[r²SCAN with half a core hole] amorphous 1:3:2 indium-gallium-zinc oxide, O atom (neighbours Ga at 1.82 Å (which has 4 O), Zn at 2.03 Å (4 O), In at 2.13 Å (5 O), Zn at 2.37 Å (5 O)), defect-free, quenched sample 4, rearranged to a lower form, 1 eV broadening, energy scale calibrated to ZnO's measured peak (remark: not checked against measurements; a learned potential made the glass): peak cross-section of the O K-edge absorption (1st of 2 peaks) = 1.03 Mb, peak cross-section of the O K-edge absorption (2nd of 2 peaks) = 1.13 Mb
[ωB97M-V//r²SCAN+rVV10] HfCl4 on fully dehydroxylated α-quartz SiO2(0001), closed by siloxane bridges, coverage 0.70 per nm², intact (remark: not checked against measurements): adsorption energy (negative if bound) = -0.44 eV
[GGA-PBEsol] tetragonal polymorph of ZrO2 (P42/nmc) with 3.12% of its cation sites taken by Sc and 3.12% by Nb, stress-free, one quasi-random Zr30ScNbO64 cell (remark: not checked against measurements): mean optical permittivity = 5.61
[r²SCAN+rVV10] polar o-HfO2 with 6.25% of the cations replaced by Nd and 1.56% of the O sites left vacant as compensation, (111) film at +2% biaxial strain, one quasi-random Hf30Nd2O63 cell, single domain, axis 1 the long one and 3 along the polarization as counted from fluorite: clamped-ion piezoelectric constant e33 = 0.56 C/m², internal-strain part of the piezoelectric constant e33 = -2.18 C/m², clamped-ion elastic constant C33 = 421 GPa
[r²SCAN] diamond cubic Si (Fd-3m), (Sn_Si–V_Si) defect complex, in its lowest form at each charge: lowest principal value of the elastic dipole (positive if it expands the crystal) (charge +1, Fermi level at the valence band top) = -15.3 eV, middle principal value of the elastic dipole (positive if it expands the crystal) (charge +1, Fermi level at the valence band top) = -3.7 eV, highest principal value of the elastic dipole (positive if it expands the crystal) (charge +1, Fermi level at the valence band top) = 1.7 eV
[r²SCAN] zinc blende GaAs, migration of the Mg interstitial, path: the lowest for long-range travel, charge +2: migration barrier = 0.85 eV
[r²SCAN] HfO2 (Pca21), interstitial H next to interstitial H, charge 0, C1 symmetry, local vibrational mode: the 3rd highest of 4, mainly a rattling of the whole H2 molecule: harmonic wavenumber = 974 cm-1
[r²SCAN+rVV10] (10-10) face of beta-Si3N4 carrying 4.5 NH2 and 4.5 NH groups per square nanometer, etch step (*N)3Si(OH) + H2O(g) → (*N)2Si(OH)2 + *NH (H2O breaking the Si-N back bond), 1.32 nm² cell: zero-point correction to the adsorption energy before reaction = 0.08 eV
[r²SCAN+rVV10//rev-vdW-DF2] reaction Ir(acac)* + O* → Ir(CH3C(O)CC(CH3)O)* + OH* on Ir(211), acac: acetylacetonate (remark: this method puts whole depositions too far uphill): reaction energy (each species adsorbed separately) = -0.11 eV
[ωB97M-V//ωB97X-D3(BJ)] gaseous SnH(OMe), name: hydrido(methoxo)tin: Sn 5p share of the orbital emptied by vertical ionization = 46 %, H 1s share of the orbital emptied by vertical ionization = 25 %, Sn 5s share of the orbital emptied by vertical ionization = 22 %, root-mean-square radius of the orbital emptied by vertical ionization = 1.8 Å
[GGA-PBEsol] CoSi2 (Fm-3m), random substitution of cobalt by silicon, 12.1 per 100 lattice sites, or 36% of the Co sites (remark: a cell changed shape, which a film might not allow): typical distance from Co to the nearest Co = 3.76 Å, typical distance from Co to the nearest Si = 2.27 Å, typical distance from Si to the nearest Si = 2.45 Å
[LC-ωPBE-D3(BJ)/SMD//B3LYP-D4] aqueous-phase Si–F bond breaking induced by the OH⁻ ion in SiH2(SiH3)–F (model cluster for halogen-etched silicon), 3 further explicit waters, etchant at 1 mol/L, associative path (remark: this method missed its lab check): Gibbs energy of the reactant complex relative to the separated reactants (25 °C) = 36.7 kJ/mol, Gibbs energy of the intermediate relative to the separated reactants (adduct, 25 °C) = -16.8 kJ/mol, Gibbs energy of the second transition state relative to the separated reactants (Si-F breaks, 25 °C) = -10.2 kJ/mol, Gibbs energy of the product complex relative to the separated reactants (25 °C) = -32.2 kJ/mol
[r²SCAN] Al-terminated D022 Al3Ti(101) with a flat, clean surface, cut with its top layer 0.87 Å above the next (Ti) layer, primitive surface cell: relaxation of the top interlayer spacing (negative if it contracts) = -14.5 %
[ωB97M-V//ωB97X-D3(BJ)] gaseous SbO2Cl, name: chlorodioxoantimony (remark: not checked against measurements; spin-contaminated): anion vertical detachment energy = 4.27 eV
[RPBE//rev-vdW-DF2] reaction Mo((CH3)3CN)(NH3)* → Mo((CH3)3CN)(NH2)* + H* on Mo/N-terminated β-Mo2N(001) (remark: this method puts whole depositions too far uphill; the program warned about an electronic state): reaction energy (each species adsorbed separately) = -1.27 eV
[rev-vdW-DF2//r²SCAN+rVV10] F-covered monoclinic HfO2(-111), 18.3 F atoms/nm², reaction Hf* + 4 F* + 2 HCOOH(g) → Hf vacancy + HfF2(HCOO)2(g) + 2 HF(g) at a top Hf atom (originally bonded to already come out onto the surface, 6.3 Å from its site, and has 6 F), in a rebuilt form of the surface, 1.31 nm² cell (remark: r2SCAN+rVV10 missed its lab check on which materials etch; the surface has many rebuilt forms, and lower ones may exist; the surface is metastable, as it has a lower form): overall reaction energy per atom removed = 2.69 eV